Calculated properties

Within DFT (r2SCAN), Th3CoNi2Ga3 [P-62m] is found to have a ΔEf of -0.57 eV atom⁻¹.